aqueous conversion of [MoO(C2O4)(OH)(H2O)2] (distorted octahedral, doublet, ligand bound by 2 carboxyl O) to [MoO(C2O4)(OH)(H2O)] (trigonal bipyramidal, doublet, ligand bound by 2 carboxyl O), balanced by liquid water; ligand, in any protonation state: oxalate by r2SCAN-D4/SMD//B3LYP-D4 with no outer waters (remark: not checked against measurements) → standard Gibbs energy change at 25 °C 9.4 kJ/mol
aqueous conversion of [ReO3(C6H5O2)(H2O)] (distorted octahedral, singlet, ligand bound by 1 phenolic O and 1 phenolic OH, protonated at coordinated phenolic O) to [ReO3(C6H5O2)] (trigonal bipyramidal, singlet, ligand bound by 1 phenolic O and 1 phenolic OH, protonated at coordinated phenolic O), balanced by liquid water; ligand, in any protonation state: catecholate by PBE0-D3(BJ)/SMD//B3LYP-D4 with no outer waters (remark: not checked against measurements) → standard Gibbs energy change at 25 °C -8.4 kJ/mol
aqueous conversion of [Y(C2H3O2)2(H2O)5]⁺ (tricapped trigonal prismatic, singlet, ligand bound by 4 carboxyl O) to [Y(C2H3O2)2(H2O)4]⁺ (dodecahedral, singlet, ligand bound by 4 carboxyl O), balanced by liquid water; ligand, in any protonation state: acetate by ωB97M-V/SMD//B3LYP-D4 with no outer waters (remark: not checked against measurements) → standard Gibbs energy change at 25 °C -0.9 kJ/mol
aqueous conversion of [Cr(C2H5O7P2)(H2O)4] (octahedral, quartet, ligand bound by 2 phosphoryl O, protonated at alcohol O and phosphoryl O) to [Cr(C2H6O7P2)(OH)(H2O)3] (octahedral, quartet, ligand bound by 2 phosphoryl O, protonated at alcohol O and phosphoryl O ×2), balanced by liquid water; ligand, in any protonation state: 1-hydroxyethane-1,1-diphosphonate by PBE0-D3(BJ)/SMD//B3LYP-D4 with no outer waters (remark: not checked against measurements) → standard Gibbs energy change at 25 °C -2.9 kJ/mol
aqueous conversion of [La(NH2OH)(OH)(H2O)6]²⁺ (square antiprismatic, singlet, ligand bound by 1 amine N, protonated at O on N) to [La(NH2O)(H2O)7]²⁺ (capped square antiprismatic, singlet, ligand bound by 1 O on N and 1 amine N), balanced by liquid water; ligand, in any protonation state: hydroxylamine by PBE0-D3(BJ)/SMD//B3LYP-D4 with no outer waters (remark: not checked against measurements) → standard Gibbs energy change at 25 °C -2.0 kJ/mol
aqueous conversion of [Sn(C6H6O7)(H2O)] (distorted seesaw, singlet, ligand bound by 1 alcohol OH and 2 carboxyl O, protonated at carboxyl O and coordinated alcohol O) to [Sn(C6H6O7)(H2O)] (seesaw, singlet, ligand bound by 1 alcohol O and 2 carboxyl O, protonated at carboxyl O ×2), ligand, in any protonation state: citrate by LC-ωPBE-D3(BJ)/SMD//B3LYP-D4 with no outer waters (remark: not checked against measurements) → standard Gibbs energy change at 25 °C -2.9 kJ/mol
aqueous conversion of [TeF3(OH)] (seesaw, singlet) to [TeF3(OH)(H2O)] (square pyramidal, singlet), water in the balanced reaction taken as liquid by LC-ωPBE-D3(BJ)/SMD//B3LYP-D4 with no outer waters (remark: not checked against measurements) → standard Gibbs energy change at 25 °C 6.9 kJ/mol
aqueous conversion of [Cu(C5HF6O2)(H2O)4]⁺ (octahedral, doublet, ligand bound by 2 carbonyl O) to [Cu(C5HF6O2)(H2O)3]⁺ (square pyramidal, doublet, ligand bound by 2 carbonyl O), balanced by liquid water; ligand, in any protonation state: hexafluoroacetylacetonate by ωB97M-V/SMD//B3LYP-D4 with no outer waters (remark: not checked against measurements) → standard Gibbs energy change at 25 °C 4.2 kJ/mol
the aqueous conversion of [Y(C6H6O7)(H2O)5]⁺ (square antiprismatic, singlet, ligand bound by 1 alcohol OH and 2 carboxyl O, protonated at carboxyl O and coordinated alcohol O) to [Y(C6H6O7)(H2O)6]⁺ (square antiprismatic, singlet, ligand bound by 2 carboxyl O, protonated at alcohol O and carboxyl O), balanced by liquid water; ligand, in any protonation state: citrate by PBE0-D3(BJ)/SMD//B3LYP-D4 with no outer waters (remark: not checked against measurements) → standard Gibbs energy change at 25 °C 9.0 kJ/mol
aqueous conversion of [La(NO3)(OH)(H2O)6]⁺ (distorted dodecahedral, singlet, ligand bound by 1 O) to [La(NO3)(OH)(H2O)4]⁺ (pentagonal bipyramidal, singlet, ligand bound by 2 O), balanced by liquid water; ligand, in any protonation state: nitrate by PBE0-D3(BJ)/SMD//B3LYP-D4 with no outer waters (remark: not checked against measurements) → standard Gibbs energy change at 25 °C -10.4 kJ/mol
aqueous conversion of [Ba(C3H3O4)(H2O)8]⁺ (capped square antiprismatic, singlet, ligand bound by 1 carboxyl O, protonated at carboxyl O) to [Ba(C3H3O4)(H2O)7]⁺ (dodecahedral, singlet, ligand bound by 1 carboxyl O, protonated at carboxyl O), balanced by liquid water; ligand, in any protonation state: malonate by PBE0-D3(BJ)/SMD//B3LYP-D4 with no outer waters (remark: not checked against measurements) → standard Gibbs energy change at 25 °C -8.8 kJ/mol
aqueous conversion of [WO2(C3H2O4)2]²⁻ (distorted octahedral, singlet, ligand bound by 4 carboxyl O) to [WO2(C3H2O4)(C3H3O4)(OH)]²⁻ (octahedral, singlet, ligand bound by 3 carboxyl O, protonated at carboxyl O), balanced by liquid water; ligand, in any protonation state: malonate by LC-ωPBE-D3(BJ)/SMD//B3LYP-D4 with no outer waters (remark: not checked against measurements) → standard Gibbs energy change at 25 °C 19.3 kJ/mol